When Zn6S2Te3Se (space group P1) is calculated with vdW-DF-cx, the hole mass (harmonic mean over directions) is 0.268 m_e.